According to DFT (PBEsol), a neutral Te vacancy (site 1 of 3) in SnGe4S2Te3 (Cm) (30-atom cell) has a calculated gap between filled and empty levels of 0.000 eV.

At the DFT (PBEsol) level, neutral interstitial Li (Li<sub>i</sub>) in PbRuTeO<sub>6</sub> (#149) (27-atom cell) shows a calculated gap between filled and empty levels of 0.000 eV.

At the MS0 level, a neutral Si vacancy (next to 4 Ge) in Si4CGe3 (Pmm2) (32-atom cell) shows a calculated gap between filled and empty levels of 0.000 eV.

At the HSE06 hybrid DFT level, Pd substituting for In in In2Si2O7 (C2/m) (1 in 6) shows a calculated gap between filled and empty levels of 2.390 eV, a net spin moment of the cell of 1 μB and a largest spin moment on one atom of 0.657 μB.

At the r2SCAN meta-GGA level, Mg substituting for V in Sr3V2O8 (R-3m) (1 in 4) (remark: doubtful: the cell's symmetry or starting geometry may have kept it from a lower structure) shows a calculated gap between filled and empty levels of 0.000 eV.

According to DD-RSH-CAM, substitutional N on the O site (N<sub>O</sub>) in SrZnO<sub>2</sub> (strontium zinc oxide) (#152) (1 in 18) has a calculated gap between filled and empty levels of 4.092 eV, a net spin moment of the cell of 1 μB and a largest spin moment on one atom of 0.701 μB.

At the DFT (PBEsol) level, substitutional Se on the Cl site (Se<sub>Cl</sub>) (site 1 of 2) in Cs<sub>2</sub>NbOCl<sub>5</sub> (#107) (1 in 20) shows a calculated gap between filled and empty levels of 0.703 eV.

At the DFT-LDA level, substitutional Ru on the Li site (Ru<sub>Li</sub>) in antifluorite lithium oxide (1 in 32) shows a calculated gap between filled and empty levels of 0.676 eV.

At the r2SCAN meta-GGA level, PtGeTe (#29) shows a calculated gap between filled and empty levels of 0.179 eV.

At the N12 level, substitutional Li on the Mo site (Li<sub>Mo</sub>) in 2H-molybdenum ditelluride (#194) (1 in 8) (remark: doubtful: the moment doesn't fit the electron count, so bands are partly filled on this k-mesh) shows a calculated gap between filled and empty levels of 0.000 eV.

According to DD-r2SCANH, substitutional Zn on the Ga site (Zn<sub>Ga</sub>) in GaAl<sub>2</sub>BN<sub>4</sub> (#82) (1 in 5) has a calculated gap between filled and empty levels of 0.000 eV, a net spin moment of the cell of 1 μB and a largest spin moment on one atom of 0.133 μB.

At the r2SCAN meta-GGA level, a neutral Sb vacancy (V<sub>Sb</sub>) (site 7 of 7) in In<sub>3</sub>Ga<sub>4</sub>Sb<sub>7</sub> (#1) (28-atom cell) shows a calculated gap between filled and empty levels of 0.000 eV.

According to DFT (PBEsol), Se substituting for Te (3-fold site) in Sb4Te3 (R-3m) (8.33% Se) has a calculated gap between filled and empty levels of 0.000 eV.

At the HSE06 hybrid DFT level, substitutional Sr on the Mo site (Sr<sub>Mo</sub>) in layered hexagonal MgMoN<sub>2</sub> (1 in 8) shows a calculated gap between filled and empty levels of 0.000 eV.

According to DFT (PBEsol), neutral interstitial H (H<sub>i</sub>) in La<sub>3</sub>MnGaS<sub>7</sub> (#173) (24-atom cell) (remark: not the ground state) has a calculated gap between filled and empty levels of 0.000 eV.

According to DFT-LDA, substitutional W on the Si site (W<sub>Si</sub>) in MgCu<sub>2</sub>SiSe<sub>4</sub> (#31) (12.5% W) has a calculated gap between filled and empty levels of 0.139 eV.